* tetragonal PdNiAu6 (I4/mmm), (100) face, 10.1 Å thick film: DFT (LDA) work function 5.35 eV
* tetragonal HfScMn4Al8 (P4/mmm): DFT (r2SCAN) (remark: doubtful) longitudinal speed of sound in a polycrystal 6.303 km/s, transverse speed of sound in a polycrystal 3.896 km/s, elastic Debye temperature 513.8 K
* perovskite Ti3AlC: AM05 density of states within about 0.4 eV of the Fermi level 0.669 states/eV per atom
* monoclinic ordered GaSe0.5S0.5 (P2/m): HSE06+D3(BJ) mean electron effective mass 0.21 m_e
* ringwoodite (Mg2SiO4), Co substituting for Si (CoSi), substituted fraction x = 1/8: CAM-B3LYP (remark: doubtful) calculated widest gap near the Fermi level 6.217 eV; vs measured: undoped Mg2SiO4 (forsterite, olivine, Pnma): band gap = 8.8 eV (approximate)
* scheelite-type CsTcO4, (001) face, 10.4 Å thick film: DFT-PBEsol ionization energy 7.42 eV
* tetragonal CaZn3Ga (I4mm), (100) face, 8.3 Å thick film: WC work function 3.49 eV
* ScCu4ZnAl2 (P4/mmm), Sn substituting for Al (8-fold site), 1 in 8: vdW-DF-cx density of states within about 0.4 eV of the Fermi level 0.384 states/eV per atom
* tetragonal Pd3Cu2 (I4/mmm): r2SCAN+D3(BJ) volume 13.3 Å³/atom
* tetragonal YAlGe (I4/mmm), neutral Y vacancy (VY), periodic cell with 30 atoms: DFT-PBEsol density of states within about 0.4 eV of the Fermi level 0.389 states/eV per atom
* orthorhombic Sr3SeTe2 (Immm), (001) face, 13.8 Å thick film: DFT-PBEsol ionization energy 4.31 eV
* monoclinic In3GaAl2N4P2 (C2): SevenNet-l3i5 (machine-learned potential) bulk modulus 106 GPa
* triclinic Nb6WC2N5 (P1), neutral Nb vacancy (VNb) (site 5 of 6), periodic cell with 28 atoms: DFT-PBEsol density of states within about 0.4 eV of the Fermi level 0.330 states/eV per atom
* MgLa2 (Fmmm): SCAN density of states within about 0.4 eV of the Fermi level 1.142 states/eV per atom
* rhombohedral SrCoNi2 (R-3m), (11-20) face, 8.0 Å thick film: PBEsol+DMFT largest lasting moment of a d shell in the paramagnet 1.579 μB, largest instantaneous moment of a d shell 1.801 μB
* monoclinic Rb2NaInI4 (P2/m), Br substituting for I (BrI) (next to 2 In, 1 Na and 3 Rb), substituted fraction x = 1/16: hybrid DFT (HSE06) calculated widest gap near the Fermi level 3.507 eV, calculated gap between filled and empty levels 3.507 eV
* YAgS2 (C2): PET-OMAD-S+D3(BJ) (machine-learned potential) lowest optical phonon at the zone centre (negative if imaginary) 61.69 cm⁻¹
* tetragonal Cs2OsO2Cl4 (I4/mmm), (100) face, 14.4 Å thick film: r2SCAN+rVV10 ionization energy 6.09 eV
* triclinic Mn2Fe5 (P-1), (001) face, 12.3 Å thick film: HSE12s density of states within about 0.2 eV of the Fermi level 0.337 states/eV per atom, largest spin moment on one atom 4.380 μB
* trigonal KLiRhF6 (P312), (11-20) face, 10.5 Å thick film: hybrid DFT (HSE06) largest spin moment on one atom 0.581 μB
* Sb4SeTe5 (P2/m): rev-vdW-DF2 formation energy -0.16 eV/atom
* Al3AsSb2 (I-4m2), neutral As vacancy, 54-atom cell, from the pure elements: r2SCAN+D3(BJ) (remark: doubtful) formation energy 4.28 eV
* trigonal In3PAs2 (P-3m1), (10-10) face, 6.8 Å thick film: MS-B86bl (remark: doubtful: it includes the strain energy of another functional's geometry) surface energy 0.46 J/m2
* Al5P3As2 (Cm), (010) surface, 7.8 Å film: DFT (r2SCAN) surface energy 0.94 J/m2